DFT results

| compound | case | method | remark | activation barrier (from the adsorbed state) [eV] |
|---|---|---|---|---|
| clean TiN(100) | reaction Mo(CO)6 → Mo(CO)5* + CO* at a full inhibitor layer of 3-hexyne (bound by hexyne → C6H9* + ½ H2; 2.8 per nm²), A = 1.78 nm² per cell | r²SCAN+rVV10 | not checked against measurements; from a constrained structure, not a true saddle; its electronic state is in doubt | 1.18 |
| non-crystalline HfO2 with 6.7 surface OH groups per square nanometer | reaction O-H* + Hf(NEtMe)4 → O-Hf(NEtMe)3* + HNEtMe (Hf(NEtMe)4 = tetrakis(ethylmethylamido)hafnium) at a full inhibitor layer of ethanol (bound by EtOH + OH* → C2H5O* + H2O; 5.9 per nm²), A = 1.19 nm² per cell | rev-vdW-DF2//r²SCAN+rVV10 | not checked against measurements; a lower path may exist; crowded by its periodic images; from a constrained structure, not a true saddle; one patch of a glass that a learned potential made | 5.63 |